Calculated properties

Calculations on AgO [P4₂/mmc, no. 131] (relaxed using the r2SCAN functional) with HSE yield a ballistic conductance per area (across the (001) plane) of 0.449 ×10¹⁵ S/m², a ballistic conductance per area (across the (100) plane) of 0.309 ×10¹⁵ S/m², a ballistic conductance per area (across the (110) plane) of 0.324 ×10¹⁵ S/m², a ballistic conductance per area (across the (101) plane) of 0.382 ×10¹⁵ S/m² and a ballistic conductance per area (across the (111) plane) of 0.367 ×10¹⁵ S/m². Calculations on ScRu₃C [Pm3̄m, no. 221] (relaxed using the r2SCAN functional) with HSE yield a ballistic conductance per area (across the (001) plane) of 0.526 ×10¹⁵ S/m², a ballistic conductance per area (across the (110) plane) of 0.474 ×10¹⁵ S/m² and a ballistic conductance per area (across the (111) plane) of 0.478 ×10¹⁵ S/m². Calculations on AuCd₃ [P6₃cm, no. 185] (relaxed using the r2SCAN functional) with LAK yield a ballistic conductance per area (across the (0001) plane) of 0.412 ×10¹⁵ S/m², a ballistic conductance per area (across the (10-10) plane) of 0.476 ×10¹⁵ S/m², a ballistic conductance per area (across the (11-20) plane) of 0.490 ×10¹⁵ S/m² and a ballistic conductance per area (across the (10-11) plane) of 0.474 ×10¹⁵ S/m². With r²SCAN + SOC, we obtain for spinel CuRh₂S₄ [Fd3̄m, no. 227] (relaxed using the r2SCAN functional) a ballistic conductance per area (across the (001) plane) of 0.230 ×10¹⁵ S/m², a ballistic conductance per area (across the (110) plane) of 0.257 ×10¹⁵ S/m² and a ballistic conductance per area (across the (111) plane) of 0.272 ×10¹⁵ S/m². Calculations on cubic Laves phase Al₂La with r²SCAN + SOC (remark: not checked against measurements) yield a ballistic conductance per area (across the (001) plane) of 0.452 ×10¹⁵ S/m², a ballistic conductance per area (across the (110) plane) of 0.445 ×10¹⁵ S/m², a ballistic conductance per area (across the (111) plane) of 0.451 ×10¹⁵ S/m² and a ballistic conductance per area (mean over all planes) of 0.451 ×10¹⁵ S/m². Calculations on Ir5Sn7 [I4mm] (r2SCAN structure) with HSE yield a ballistic conductance per area (across the (001) plane) of 0.161 ×10¹⁵ S/m², a ballistic conductance per area (across the (100) plane) of 0.250 ×10¹⁵ S/m², a ballistic conductance per area (across the (110) plane) of 0.252 ×10¹⁵ S/m², a ballistic conductance per area (across the (101) plane) of 0.203 ×10¹⁵ S/m² and a ballistic conductance per area (across the (111) plane) of 0.218 ×10¹⁵ S/m². Calculations on SrCu₂Si₂ [I4/mmm, no. 139] (relaxed using the r2SCAN functional) with r²SCAN yield a ballistic conductance per area (across the (001) plane) of 0.664 ×10¹⁵ S/m², a ballistic conductance per area (across the (100) plane) of 0.568 ×10¹⁵ S/m², a ballistic conductance per area (across the (110) plane) of 0.552 ×10¹⁵ S/m², a ballistic conductance per area (across the (101) plane) of 0.586 ×10¹⁵ S/m² and a ballistic conductance per area (across the (111) plane) of 0.563 ×10¹⁵ S/m². Calculations on CrB-type CaSi [Cmcm] (r2SCAN structure, axes c < a < b) with r²SCAN yield a ballistic conductance per area (across the (001) plane) of 0.302 ×10¹⁵ S/m², a ballistic conductance per area (across the (100) plane) of 0.229 ×10¹⁵ S/m², a ballistic conductance per area (across the (010) plane) of 0.160 ×10¹⁵ S/m², a ballistic conductance per area (across the (110) plane) of 0.228 ×10¹⁵ S/m², a ballistic conductance per area (across the (101) plane) of 0.279 ×10¹⁵ S/m² and a ballistic conductance per area (across the (011) plane) of 0.289 ×10¹⁵ S/m².